Simulation summary

tetragonal germania, Va<sub>O</sub>-Si<sub>Ge</sub> complex, net charge +2 e | r2SCAN | Bader charge of O (mean over 4 atoms 1.9 Å from the defect's centre): -1.41 e | Bader charge of O (one atom 2.8 Å from the defect's centre): -1.45 e | Bader charge of Ge (mean over 2 atoms 2.9 Å from the defect's centre, the lower in value of 2 sorts there): 2.51 e | Bader charge of Ge (mean over 2 atoms 2.9 Å from the defect's centre, the higher in value of 2 sorts there): 2.57 e | Bader charge of O (mean over 2 atoms 3.1 Å from the defect's centre): -1.27 e | Bader charge of O (mean over 5 atoms 3.3 Å from the defect's centre): -1.27 e
hydroxylated m-HfO<sub>2</sub>(-111) with terminal and bridging OH coverages of 2.3 and 2.3 nm⁻², surface O atom (bonded to H and 2 Hf; 0.3 Å below the adsorbate-free surface's top heavy atom) beside intact adsorbed CO, adsorbed at an areal density of 0.76/nm² | r2SCAN on r2SCAN+rVV10 geometries | Bader charge of O (ground state): -1.32 e | Bader charge of O (with the core hole, counting its charge): -0.81 e
Ag (silver) (Fm-3m), interstitial O atom at an intrinsic stacking fault (ISF) on (111) | r2SCAN (VASP) | Bader charge of O (on the lowest site in the fault): -1.0 e | shortest O-Ag distance (on the lowest site in the fault): 2.251 Å | Bader charge of O (far from the fault): -1.0 e | shortest O-Ag distance (far from the fault): 2.248 Å | relaxation volume (far from the fault): 13.5 Å³
alpha-Al2O3 (R-3c), Cl on O's site next to a vacancy of Al, charge -2, atom: O with 3 Al at 1.76 to 1.83 Å, 2.1 Å from the defect | r2SCAN | Bader charge of O (ground state): -1.63 e | change in the Bader charge of O (from the perfect crystal): 0.04 e
InGaZnO<sub>4</sub> (IGZO) (P2/m), Va<sub>Ga</sub>-Hf<sub>In</sub> complex, ordered Ga/Zn rows, defect charge -2, site: In, nearest neighbors: 6 × O at 2.15–2.21 Å | r2SCAN | Bader charge of O (one atom 1.3 Å from the defect's centre): -1.24 e | Bader charge of O (one atom 1.5 Å from the defect's centre): -1.29 e | Bader charge of O (one atom 2.7 Å from the defect's centre): -1.31 e | Bader charge of O (one atom 2.8 Å from the defect's centre): -1.32 e | Bader charge of Zn (one atom 2.9 Å from the defect's centre): 1.33 e | Bader charge of Ga (one atom 2.9 Å from the defect's centre): 1.92 e
tetragonal SrTiO3 (I4/mcm), vacancy of Ti, charge -4 | r2SCAN | Bader charge of O (mean over 6 atoms 2.1 Å from the defect's centre): -1.22 e | Bader charge of Sr (mean over 8 atoms 3.2 Å from the defect's centre): 1.62 e | Bader charge of Ti (mean over 6 atoms 3.9 Å from the defect's centre): 2.24 e
amorphous SiO2 with 4.1 OH per nm², surface O atom (bonded to Si, and to Si of the adsorbate; 0.3 Å below the adsorbate-free surface's top heavy atom; one of 2 alike) beside the adsorbed product of the step O-H* + O-SiMe2(NMe2)* → (O)2SiMe2* + HNMe2 (earlier: SiMe2(NMe2)2 binds at O-H and loses NMe2 as HNMe2), coverage 0.69 per nm² | r2SCAN on r2SCAN+rVV10 geometries (remark: one small patch, and a learned potential made the glass; the surface is metastable, as it has a lower form; the product may have lower forms) | Bader charge of O (ground state): -1.62 e | Bader charge of O (with the core hole, counting its charge): -0.90 e | range of the initial-state O 1s shifts over the like atoms (highest less lowest): 0.25 eV
Ir(111)-(2×2)-O (θ = 1/4, fcc sites), surface O atom (bonded to H and Ir, and to Si of the adsorbate; 1.0 Å above the adsorbate-free surface's top heavy atom) beside reacted SiHMe3 (split into C3H9Si (on O) and H (on O)), adsorbed at an areal density of 0.98/nm² | r2SCAN on r2SCAN+rVV10 geometries (remark: other products may be lower) | Bader charge of O (ground state): -1.40 e | Bader charge of O (with the core hole, counting its charge): -0.97 e